First-principles data

orthorhombic SrAgGa intermetallic (space group Imm2, #44); SCAN; N(E) within ~0.2 eV of EF 0.487 states/eV per atom